Calculations on the (001) surface of FeBi2F8 in C2/m (8.8 Å film) with HISS yield a net moment of 0.36 μB/atom. Calculations on TiSe3 in P2_1/m with HSE06+D3(BJ) yield a calculated band gap of 0.54 eV. Calculations on Ca2GaGeAs in P2_1/m with LDA yield a volume of 24.3 Å³/atom. Calculations on HfSc2MnRu2 in I4/mmm with vdW-DF2 (remark: doubtful: it includes the strain energy of another functional's geometry) yield an energy of formation of -0.46 eV/atom. Calculations on a sheet of Bi2Sb4S4Te5 in Cm (1 layer) with r2SCAN+D3(BJ) yield a calculated smallest direct gap of 0.886 eV. Calculations on a neutral missing Pt atom in PtPd2Cu9 in P4/mmm (48 atoms/cell) with HSE12 yield a density of states within about 0.4 eV of the Fermi level of 0.222 states/eV per atom. With r²SCAN, we obtain for Ba2RhNi2(11-20) in R-3m (8.5 Å slab) a surface energy of 0.80 J/m2. Calculations on SrZnGa in Imm2 with PBEsol yield a lowest optical phonon at the zone centre (negative if imaginary) of 58.56 cm⁻¹. Calculations on Ga substituting for Al (site 1 of 2) in HfZrPd2Cu2Al2 in P-4m2 (1 in 8) with r2SCAN+SOC yield a density of states within about 0.4 eV of the Fermi level of 0.387 states/eV per atom. Calculations on a neutral Cu interstitial in AgCuIn4 in Cccm (36-atom cell, from the pure elements) with r2SCAN+SOC (remark: doubtful: it includes the strain energy of another functional's geometry) yield a defect formation energy of 0.68 eV. Calculations on W3Fe4Ga in Pmmm with r²SCAN yield an energy of formation of 0.20 eV/atom. Calculations on WMo2Al in P4_2/mmc with vdW-DF2 yield a density of states within about 0.4 eV of the Fermi level of 0.478 states/eV per atom.